Simulation summary

We ran rev-vdW-DF2 on the band of the bend of OH bonded to In and Zr (the highest in wavenumber of 3 such; one mode per cell) at the reacting site after the step O-ZrCl3* + H2O → O-ZrCl2(OH)* + HCl (earlier: ZrCl4 binds at O-H and loses Cl as HCl) on a-InGaZnO$_{4}$ with 6.9 surface OH sites per nm² (1.2 nm² supercell) (remark: not checked against measurements; one small patch, and a learned potential made the glass; other bonds also changed, which the equation doesn't show; the product may have lower forms) and found that its IR intensity per cell with the field normal to the surface is 11 km/mol. When a single oxygen vacancy with an added NH unit near the amorphous Al$_{2}$O$_{3}$/amorphous InGaZnO$_{4}$ heterointerface (0.2 angstroms inside the InGaZnO$_{4}$ (amorphous) from interface 1) is calculated with r2SCAN meta-GGA (remark: one site in one model; the glass itself may hold the carrier; the passivant doesn't stay bonded at the defect; includes a wider rearrangement of the stack; an unsure charge correction; the same calculation in HSE06 missed its lab check), the (+6/+5) charge transition level above the VBM of amorphous InGaZnO$_{4}$ is 0.50 eV. We ran r²SCAN-D4/SMD//B3LYP-D4 on Si-Ge bond oxidation in an aqueous medium with H$_{2}$O$_{2}$ as the oxidizing agent (SiGe represented by a Si(GeH$_{3}$)(OH)$_{2}$-GeH$_{3}$ cluster) (+2 explicit H2O, 1 M etchant, 1-step oxidation, alternative to the lowest route found) (remark: this method missed its lab check; ωB97M-V's barriers for Ge and SiGe are far above those from measured etch rates) and found that its Gibbs free energy barrier at 25 °C (largest rise from the reactants or any preceding minimum) is 46.7 kJ/mol. When an M-phase (P21/c) ZrO$_{2}$ ($\bar{1}$11) film with 6 layers of metal ions and vacuum on both sides (H$_{2}$O-covered faces (2 per face), doped with 2 Gd on Zr sites and 1 O vacancy per 44 Å² cell, dopants one cation layer below the surface) is calculated with LDA on r²SCAN+rVV10 geometries (remark: not checked against measurements; sensitive to the arrangement of H), the doping-induced shift of the dopant-side vacuum level relative to the far-side vacuum level is -0.40 eV. We ran RPBE on rescaled rev-vdW-DF2 geometries on H in place of one Co atom 1.9 Å below the ferromagnetic Co(0001) surface (H sits at the side of the vacancy, whose formation is included) (remark: the same calculation in rev-vdW-DF2 missed its lab check on pure metals) and found that its energy to substitute H for Co, with H from ½ H$_{2}$(g) and Co returned to ferromagnetic Co(s) is 1.88 eV and its solute segregation energy (zero at the corresponding site 4.0 Å deep, negative where this site is more stable) is 0.03 eV. We ran r²SCAN+rVV10 with HSE06 band edges on a Co$_{Mg}$ center in ordered Mg$_{0.75}$Cd$_{0.25}$Te (No. 215) (atomically ordered alloy) (remark: spin-orbit coupling matters here, and is left out; less sure for a partly filled d or f shell; the host's gap may be too narrow; this method missed its lab check) and found that its acceptor level (0/1-) above E$_{v}$ is 2.15 eV and its acceptor level (0/1-) below E$_{c}$ is 0.60 eV. We ran HSE06 ΔSCF on r²SCAN geometries on Mg on Al's site next to Si on Al's site in wurtzite AlN (P63mc) (charge 0, atom: Mg with 4 N at 2.01 to 2.07 Å, part of the defect) (remark: such values missed their lab check, which had only other elements; the frozen core may make Mg's shifts 10 to 20% too large) and found that its Mg 2p core-level binding energy shift relative to substitutional Mg on the Al site in charge state -1 is 0.65 eV. When splitting of chemisorbed HBr into bromine and hydrogen adatoms on Mo(321) pre-covered by bromine at 7.2 atoms/nm² (1.11 nm² surface supercell) is calculated with rev-vdW-DF2 (remark: not checked against measurements), the Δ$_{r}$E for separately adsorbed species is -2.10 eV. We ran RPBE ΔSCF on r²SCAN+rVV10 geometries on a Cl atom (bonded to Ti of the surface; one of 3 alike) of reacted InCl3 (split into In (on Si) and 3 × Cl (on Ti)) on bare TiSi$_{2}$ (001) substrate (C54 phase) (adsorbed at a surface density of 0.64 × 10¹⁴ per cm²) (remark: its lab check passed, but had no case like this; the thin slab distorts; the surface is metastable, as it has a lower form; other products may be lower) and found that its Cl 2p3/2 core-level binding energy relative to E$_{F}$ (calibrated against one experimental peak) is 198.36 eV. We ran r²SCAN+rVV10//rev-vdW-DF2 on SiH3Br adsorbed on Si-terminated HfSi(210) (axes b < c < a) (remark: the same calculation in rev-vdW-DF2 missed its lab check; some starts fell apart, so it may be short-lived) and found that its adsorption energy E$_{ads}$ (negative = bound) is -1.85 eV and its reaction energy to form it from the gases SiH$_{4}$, HBr and H$_{2}$ is -2.62 eV. When a shorted metal-ferroelectric-metal structure of Pca2_1 HfO$_{2}$(111) with Ru(0001) as top and bottom electrodes (6 cation planes thick, hcp Ru strained to fit the film, abrupt single-domain model, polarization counted from cubic fluorite, with 1/2 F added for each outermost cation at its top interface, polarized toward the top interface, planes counted from the interface that the polarization points away from) is calculated with r²SCAN+rVV10 (remark: not checked against measurements), the out-of-plane component of the cation–anion relative polar displacement for cation layer 1 is 0.16 angstrom, the out-of-plane component of the cation–anion relative polar displacement for cation layer 2 is 0.19 angstrom, the out-of-plane component of the cation–anion relative polar displacement for cation layer 3 is 0.18 angstrom, the out-of-plane component of the cation–anion relative polar displacement for cation layer 4 is 0.18 angstrom, the out-of-plane component of the cation–anion relative polar displacement for cation layer 5 is 0.18 angstrom and the out-of-plane component of the cation–anion relative polar displacement for cation layer 6 is 0.20 angstrom. When gaseous Hf(MeCp)2 (name: bis(methylcyclopentadienyl)hafnium) is calculated with binary-encounter-Bethe (BEB) theory on G0W0 levels//ωB97X-D3(BJ) (remark: not checked against measurements; a ground state's spin is unsure), the total electron-impact ionization cross section at 50 eV is 36.4 Å², the total electron-impact ionization cross section at 70 eV is 37.4 Å², the total electron-impact ionization cross section at 100 eV is 35.7 Å², the total electron-impact ionization cross section at 200 eV is 27.5 Å², the total electron-impact ionization cross section at 500 eV is 15.9 Å² and the total electron-impact ionization cross section at 1000 eV is 9.55 Å².